Within r²SCAN, SnGaNi (F-43m) is found to have a relative increase in electrical resistivity with temperature at 300 K of 0.36 % per K, an electrical resistivity at 77 K of 1.2 uOhm cm, a lowest 8 nm nanowire resistivity among the three axes at 300 K of 17 uOhm cm, a current-weighted average electron MFP ⟨ℓ⟩ at 300 K of 15 nm, a τ_Drude (300 K) of 13 fs and an electronic heat conductivity λe at 300 K by the Wiedemann–Franz–Lorenz law of 100 W/mK.
Within r²SCAN, Cu3Si (I4/mmm) is found to have a relative increase in electrical resistivity with temperature at 300 K of 0.38 % per K, an electrical resistivity at 77 K of 0.75 uOhm cm, a lowest 8 nm nanowire resistivity among the three axes at 300 K of 16 uOhm cm, a current-weighted average electron MFP ⟨ℓ⟩ at 300 K of 16 nm, a τ_Drude (300 K) of 16 fs and an electronic heat conductivity λe at 300 K by the Wiedemann–Franz–Lorenz law of 130 W/mK.
Ga3CuAs2Te2 (P-4m2) was studied in r2SCAN + spin-orbit coupling (remark: The undoped crystal's own electrons and holes change the coefficient by 10 μV/K or more up to 10¹⁹ per cm³ at 600 K and up to 10¹⁹ at 900 K, and the second set's often at heavier doping and lower temperature too. Those values, of which some even have their sign reversed, hang on the gap, and on giving electrons and holes the same relaxation time. r2SCAN usually makes a gap too narrow. HSE06 gives these bands a gap of 0.80 eV), where its intrinsic carrier density at 300 K equals 5.5e+15 per cm³, its intrinsic carrier density at 600 K equals 6.3e+17 per cm³ and its intrinsic carrier density at 900 K equals 4.8e+18 per cm³.
Negative charge carriers (e⁻) in SrO2 (I4/mmm) was studied in r2SCAN + spin-orbit coupling, where its maximum S²σ/τ at 300 K equals 29 ×10¹⁰ W/(m K² s), its maximum S²σ/τ at 600 K equals 88 ×10¹⁰ W/(m K² s) and its maximum S²σ/τ at 900 K equals 150 ×10¹⁰ W/(m K² s).
Sr5CaO6 (C2/m) (at 600 K) was studied in r²SCAN, where its third-order anharmonic force in classically sampled thermal configurations as a percent of the harmonic force equals 21 and its four-phonon scattering as a percentage of all scattering of heat-carrying phonons equals 14.
Ga12FeY4 (Im-3m) was studied in r²SCAN, where its one-dimensional r.m.s. amplitude of vibration of yttrium atoms at 0 K equals 0.039 Å, its one-dimensional r.m.s. amplitude of vibration of iron atoms at 0 K equals 0.043 Å and its one-dimensional r.m.s. amplitude of vibration of gallium atoms at 0 K equals 0.045 Å.
Mn2NdBaO5 (P4/mmm) was studied in r2SCAN+U (remark: In frozen waves, with the same functional and other k-points, the mode nearest to the one at 178 cm⁻¹ lies at 191, so that frequency is doubtful), where its dω_max/dP equals 7.8 cm-1/GPa, its Grüneisen parameter γi of the highest-wavenumber mode equals 1.76, its minimum Grüneisen coefficient of vibrational modes with wavenumbers of at least 50 cm-1 equals 0.45 and its bulk modulus equals 126 GPa.
SnPtSi (R-3m) was studied in PBEsol + spin-orbit coupling, where its superconducting gap Δ equals 0.32 meV, its relative spread of the superconducting gap equals 19 %, its London magnetic penetration depth equals 39 nm, its superconducting coherence length equals 360 nm, its phonon-enhanced Sommerfeld coefficient equals 4.5 mJ/(K² mol of formula units) and its N_↑(EF) + N_↓(EF) equals 0.38 per eV per atom.